Computed values

crystal, symmetry, theory, remark, bulk modulus B0 [GPa], experimental value
rock-salt lead monotelluride, -, GFN1-xTB (tight binding), -, 98, "bulk modulus 41.3 GPa (cubic, from single-crystal elastic constants)"
NbWSi4, "C2/m, #12", PET-OMAD-S (machine-learned potential), -, 185, -
ordered InSb0.75P0.25, "P-43m, #215", PET-MAD-S 1.6 (machine-learned potential), -, 47, -
spinel cadmium gallium oxide, "Fd-3m, #227", DFT-r2SCAN, -, 182, -
Al5InWO12, P1, MACE-MPA-0 (machine-learned potential), -, 184, -
CdMnTe2, "P-3m1, #164", PET-OMat-S (machine-learned potential), -, 47, "Cd0.5Mn0.5Te (alloy, zincblende, F-43m): bulk modulus 40 GPa (ultrasonic)"
ordered Ta0.25Nb0.75N, "C2, #5", PET-OMAD-S (machine-learned potential), -, 300, -
B5N3As2, "R3m, #160", PET-OMat-S (machine-learned potential), -, 192, -
CoPtCu, P3m1, EAM (force field), -, 169, -
Ni2Ag3, "C2/m, #12", EAM (force field), -, 113, -
ordered Ta0.5Nb0.5N, "P321, #150", PET-OMAD-S (machine-learned potential), -, 283, -
CuMgZnGaS4, "I-4, #82", SevenNet-0 (machine-learned potential), -, 66, -
gallium monoarsenide, -, DFT-PBE, -, 61, bulk modulus 75 GPa (cubic)
RuPd, "P4/mmm, #123", DFT-PBE, -, 237, -
K2Pb7, "P-3m1, #164", PET-OMAD-S (machine-learned potential), doubtful: it relaxed to a cell whose proportions differ from the given one's by over 8%, 24, -
ordered Sn0.25Ge0.75, "P-4m2, #115", PET-OMAD-S (machine-learned potential), -, 55, -
ordered W0.5Mo0.5Si2, "Cmmm, #65", DFT-PBE, -, 212, -
K2AgBi, "Cmcm, #63", DFT-PBE, -, 16, -
Zn2SiGeN4, "Pc, #7", PET-OMat-S (machine-learned potential), -, 174, -
SnPtS4, P2/m, PET-MAD-S 1.6+D3(BJ) (machine-learned potential), -, 46, -
TaV2Nb3N6, "P-62m, #189", PET-OMAD-S (machine-learned potential), -, 304, -
Cs2FI, "P4/mbm, #127", DFT-PBEsol, -, 13, -
Au5CuSn6, "R-3, #148", DFT-PBEsol, -, 91, -
ordered Sn0.5Ge0.5O2, "P2_1/c, #14", rigid-ion Morse (force field), -, 255, -